First-principles data

compound  symmetry  case  functional  remark  result  expt.
CdZnSnO4  Pmc21  at 16 GPa  r2SCAN+rVV10  -  calculated minimum vertical band gap 1.545 eV  -
InGaZnO4  R3m  -1.2% uniaxial strain along [0001]  BLYP  doubtful  harmonic mean of the directional hole effective masses 0.951 m_0  -
Mo2TiZrSi4  #25  under uniaxial strain of +1% in the [001] direction  DFT (PBE)  -  atomic volume 15.9 Å^3/atom  -
BiSbTe3  -  2D sheet, biaxially strained in plane by -0.5%  DFT (PBE)  -  me* 0.10 m_0  -
AlIn2ScO6  #8  -2% biaxial strain parallel to (010)  DFT (LDA)  -  unit-cell parameter a 11.24 Å; b lattice parameter 3.155 Å; lattice parameter c 6.480 Å; D_calc 5.937 g cm⁻³; mean NN distance 1.942 Å; shortest bond length from Sc to its first coordination sphere 1.900 Å  -
CuInI4  P-3m1  +1.2% biaxial strain in the (0001) plane  PBE+D3(BJ)  -  atomic volume 32.0 Å^3/atom  -
Sc2SeTe2  -  sheet  hybrid DFT (HSE06)  -  ionization energy 5.76 eV  -
cubic WO3  -  under uniaxial strain of -1% in the [110] direction  DFT (PBEsol)  -  D_calc 7.032 g cm⁻³; mean NN distance 1.898 Å; shortest bond length from O to its first coordination sphere 1.897 Å; longest O–neighbour distance in the first coordination sphere 1.901 Å; ⟨ε⊥⟩ 0.345 %  unstrained WO3 (P21/c): density 7.16 g/cm³
MgSn3O4  -  2D sheet  HSE06@PBE  -  calculated minimum vertical band gap 3.552 eV  -
PdCo5  #38  -  PET-OMat-S (machine-learned potential)  -  lowest q = 0 optical phonon frequency ν_opt (minus sign if imaginary) 80.74 cm⁻¹  -
PtCoNi2B2  Fmm2  on the lattice of FeCoNi2B2  WC  -  magnetic moment 0.13 μB/atom  -
SnGeO4  Pmn21  -2.4% biaxial strain in the (001) plane  GW (G0W0 from PBEsol)  -  calculated minimum vertical band gap 2.563 eV  -